DFT results

formula & case & theory & remark & favoured charge state with the Fermi energy at the 4H-SiC VBM [e] & lowest-formation-energy charge state at the 4H-SiC conduction band minimum [e] \\
\hline
a regular C-C bond with added H and OH near the interface of SiO2 on the polar faces of 4H-SiC (model 4) & 1.1 Å into the 4H-SiC from interface 1, the Si face, (0001), of 4H-SiC against SiO2 & DFT (r2SCAN) & one site in one model; shallow levels aren't counted; a lower structure may be missing; the passivant doesn't stay bonded at the defect; the defect moves or rebonds away from this site; a nearby site is lower; a lower state of another sort isn't counted; its depth differs with its charge & 2 & -2 \\